{"formula": "SrSm2S2F4", "sg": "I4/mmm", "case": "(001) slab", "xc": "band alignment in G0W0 (on r2SCAN's bands)", "remark": "about 1.6 eV more on a face of like energy", "E_CBM − E(H⁺/H₂) at pH 7 (G0W0, vacuum energy scale) [eV]": -0.29}
{"formula": "V3WAl2C2", "sg": "P3m1", "xc": "r2SCAN", "K_0 [GPa]": 196}